First-principles data

A Sb-for-P substitution in HfZrAsP in P63mc, #186 (1 in 8) was studied in r2SCAN+SOC (remark: doubtful: it includes the strain energy of another functional's geometry), where its substitution energy equals 2.68 eV.
In the lab, InSe (R3m) shows a band gap of 1.25 eV (γ, single crystal, 298 K, PL peak energy, exfoliated multilayer flake about 20 nm thick, photoluminescence). gamma-InSe in R3m was studied in TM, where its computed widest gap near the Fermi level equals 0.653 eV and its computed gap between filled and empty levels equals 0.653 eV.
Within HSE06+D3, ScPS4 (scandium thiophosphate) in P-1, #2 is found to have an electron effective mass of 1.01 m_e.
Within r2SCAN+rVV10, Fe substituting for Ni in Ir2CoNi in I4/mmm (1 in 8) is found to have a density of states within about 0.4 eV of the Fermi level of 1.060 states/eV per atom, a spin polarisation near the Fermi level of 6.04 %, a net spin moment of the cell of 34.62 μB and a largest spin moment on one atom of 3.108 μB.
Within r2SCAN, the (010) surface of ZrWMoN2 in Cc (10.4 Å film) is found to have a work function of 3.26 eV.
Within PBEsol, La2PdCu3Sn4 in C222, #21 is found to have a density of states within about 0.4 eV of the Fermi level of 0.442 states/eV per atom.
Within N12, the (001) facet of GeSi2 in Pmna, #53 (8.3 Å film, hydrogen-capped) is found to have an ionization potential of 4.61 eV.
The (100) surface of SrCo2PAs in I4mm (3.8 Å film) was studied in PBEsol (remark: doubtful), where its spin polarisation near the Fermi level equals -8.21 %.
Within r2SCAN, the (001) surface of V8AlGe2 in C2/m (16.8 Å film) is found to have a mean distance to the nearest neighbour of 2.475 Å, a distance between the film's outermost nuclei of 16.09 Å and a shortest distance between two atoms of 2.379 Å.
The (10-10) facet of Mg3Y3IrZn2 in P-62m, #189 (18.5 Å film) was studied in optB88-vdW, where its work function equals 3.16 eV.
Within HSE06, the (100) facet of PtZn3 in I4/mmm, #139 (3.8 Å film) (remark: doubtful) is found to have a density of states within about 0.2 eV of the Fermi level of 0.381 states/eV per atom.
The (11-20) facet of C40 vanadium disilicide (7.5 Å film) was studied in HISS (remark: doubtful: it includes the strain energy of another functional's geometry), where its surface energy equals 2.48 J/m2.
Within PBEsol, a Se-for-O substitution (3-fold site) in benitoite-type BaSi4O9 (1 in 18) is found to have a substitution energy of 4.83 eV.
Within LDA, an In-for-Zn substitution in Hg2Zn2SeTe3 in P-4m2, #115 (1 in 8) is found to have a computed gap between filled and empty levels of 0.000 eV.
The (110) facet of La4AgAl in P4/mmm, #123 (10.9 Å film) was studied in r2SCAN+rVV10, where its surface energy equals 0.92 J/m2.
Within r2SCAN, a La-for-Y substitution in Y2RuAgC in P4/mmm, #123 (1 in 12) is found to have a substitution energy of 0.52 eV.
Within rVV10, Bi4TeSe5 in Cm, #8 is found to have a bulk modulus of 35 GPa.
Within MACE-MPA-0 (machine-learned potential), Ge2C3 in Cm is found to have a formation energy of 0.68 eV/atom.
Within SCAN+rVV10, a (0001) surface slab of Ca3Mg4Y2 (about 10 Å thick (on the ordered crystal's own axes), with Sr for the outermost Ca) is found to have a work function of 2.29 eV.
The (11-20) facet of Hf3Ti2In3 in P63/mcm, #193 (8.2 Å film) was studied in MS1, where its work function equals 4.43 eV.
Within r2SCAN, a neutral Tl antisite on the Lu site (8-fold site) in Lu5Tl3 in P63/mcm, #193 (32-atom cell) is found to have a density of states within about 0.4 eV of the Fermi level of 0.826 states/eV per atom.
A (110) surface slab of V2Mo (about 11 Å thick) was studied in BEEF-vdW, where its work function equals 4.84 eV.
A neutral Nb self-interstitial in Hf2Zr2NbS10 in P-3m1, #164 (45-atom cell) was studied in HSEsol, where its density of states within about 0.4 eV of the Fermi level equals 0.302 states/eV per atom.
As measured, undoped SiSe2 (phase not stated) has a band gap of 2.4 eV. A Cl-for-Se substitution (site 3 of 4) in SiSe2 (silicon diselenide) in P21/c, #14 (1 in 32) was studied in DD-r2SCANH, where its computed widest gap near the Fermi level equals 2.297 eV, its computed gap between filled and empty levels equals 2.297 eV, its net spin moment of the cell equals 1 μB and its largest spin moment on one atom equals 0.256 μB.
The (101) facet of V5Cr4Ni in P4/mmm, #123 (5.7 Å film) was studied in HISS, where its density of states within about 0.2 eV of the Fermi level equals 0.580 states/eV per atom.
Within HSE06, Y substituting for Ta (site 1 of 2) in 6R-TaSe2 in R3m (1 in 8) (remark: doubtful: the cells may differ in a second way, such as a distortion that only some of them made, so their differences needn't come from the stated change) is found to have a density of states within about 0.4 eV of the Fermi level of 0.341 states/eV per atom.
MgCdSTe in Pmc21, #26 was studied in r2SCAN, where its volume equals 28.8 Å³/atom.
Within TASK, Y substituting for Ca in cubic CaSiO3 perovskite in Pm-3m (12.5% Y) (remark: doubtful) is found to have a net spin moment of the cell of 0.333 μB and a largest spin moment on one atom of 0.224 μB.
Within r2SCAN, a Zn-for-Mg substitution in MgGa4O7 in C2/c, #15 (1 in 4) is found to have a lattice constant a of 12.58 Å, a lattice constant b of 8.852 Å, a lattice constant c of 5.475 Å, a mean distance from the doped site to its 5 nearest neighbours of 2.059 Å and a change in volume per atom of 0.045 %.
The (110) facet of Sc2RuCo in P4/mmm, #123 (11.1 Å film) was studied in r2SCAN, where its work function equals 3.95 eV.
A Pd-for-Pt substitution (site 2 of 2) in IrPt4Ni5 in P4/mmm, #123 (6.25% Pd) was studied in r2SCAN, where its density of states within about 0.4 eV of the Fermi level equals 1.130 states/eV per atom, its spin polarisation near the Fermi level equals -33.05 %, its net spin moment of the cell equals 22.71 μB and its largest spin moment on one atom equals 0.924 μB.
TiNb3C2As2 in P3m1, #156 was studied in HSE06 (remark: doubtful: it includes the strain energy of another functional's geometry), where its formation energy equals -0.90 eV/atom.